First-principles data

Br₂Cl₉Ru₄Se [P1], middle pair | rVV10 | average DOS within approximately ±0.4 eV of the Fermi level 0.714 states/eV per atom
B₄FeHf [Cmmm] | hybrid DFT (HSE06) | average DOS within approximately ±0.4 eV of the Fermi level 0.220 states/eV per atom
Mg₂O₄V [Fd-3m], Re_Mg center, 1 in 8 | DFT (r2SCAN) | average DOS within approximately ±0.4 eV of the Fermi level 0.222 states/eV per atom | spin polarization near the Fermi level 97.00 % | net spin magnetisation per cell 9 μB | max. atomic spin moment ms 1.660 μB
CuGa₂Rh₄Zn [P4/mmm], Sn_Ga center (site 2 of 2), 1 in 8 | DFT (r2SCAN) | average DOS within approximately ±0.4 eV of the Fermi level 0.555 states/eV per atom
orthorhombic CMo₂, B_C center, 1 in 8 | BLYP | average DOS within approximately ±0.4 eV of the Fermi level 0.580 states/eV per atom
Cu₄DyIn [F-43m], Sn_In center, 1 in 4 | DFT (r2SCAN) (remark: doubtful: the cells may be in different spin or electronic states, so their differences needn't come from the stated change) | average DOS within approximately ±0.4 eV of the Fermi level 0.769 states/eV per atom | spin polarization near the Fermi level -79.45 % | net spin magnetisation per cell 19 μB | max. atomic spin moment ms 4.694 μB
ordered Ta₀.₇₅Nb₀.₂₅S₂ [R-3m] | DFT-LDA | average DOS within approximately ±0.4 eV of the Fermi level 0.486 states/eV per atom
Ba₂HfLaO₆ [C2/m] | hybrid DFT (HSE06) | average DOS within approximately ±0.4 eV of the Fermi level 0.795 states/eV per atom
Ba3SrAu4 [Im-3m], neutral Sr-on-Ba antisite, 32-atom cell | DFT (PBEsol) | average DOS within approximately ±0.4 eV of the Fermi level 0.704 states/eV per atom
Cu3Au-type Ni₃Pt | TASK | average DOS within approximately ±0.4 eV of the Fermi level 1.191 states/eV per atom | spin polarization near the Fermi level -77.05 % | max. atomic spin moment ms 0.871 μB
In₂Ir₅Sn₅ [I4mm], neutral In_Ir center (9-fold site), 36-atom cell | DFT (PBEsol) | average DOS within approximately ±0.4 eV of the Fermi level 0.387 states/eV per atom
Al₄C₅Zr₂ [R-3m], As_Al center (site 2 of 2), 1 in 12 | hybrid DFT (HSE06) | average DOS within approximately ±0.4 eV of the Fermi level 0.066 states/eV per atom